Computed values

O vacancy holding one H in amorphous In-W oxide (In:W = 14:1), 10 sampled sites that can trap electrons, Fermi level at the conduction band minimum by HISS (remark: a learned potential made the glass; not checked against measurements; single trapped electrons weren't searched, and may be lower in hybrids) → share of sites whose stable charge is +1 100 %